a Se vacancy with added H near the interface of amorphous HfO2 on monolayer WSe2, 1.6 Å into the monolayer WSe2 from interface 1
functional: HSE06+D3(BJ)
remark: one site in one model; the passivant doesn't stay bonded at the defect; its depth differs with its charge; this method missed its lab check
transition level above valence band of monolayer WSe2 (+1/0): 0.59 eV

near-interface oxygen vacancy in a-HfO2/a-Al2O3, 5.0 Å into the amorphous Al2O3 from interface 1, total charge +1, reaction: H in the O vacancy → the vacancy + H on a nearby anion
functional: HISS
remark: one path at one site in one model; the products have a lower arrangement; not checked against measurements
reverse barrier: 0.14 eV
reaction energy (final less initial state): 2.99 eV

gas-phase oxidative addition Ir(EtCp) + NH3 → IrH(EtCp)(NH2)
functional: ωB97X-D3(BJ)
activation entropy at 298 K and 1 bar (from separated reactants, triplet path): -156.3 J/(mol K)
zero-point contribution to the activation enthalpy (from separated reactants, triplet path): -3.6 kJ/mol

gas-phase dissociative ionization e⁻ + GeH2(vinyl) → GeH(vinyl)⁺ (rearranged) + H + 2 e⁻
functional: ωB97M-V//ωB97X-D3(BJ)
remark: not checked against measurements
thermochemical threshold energy at 0 K: 9.51 eV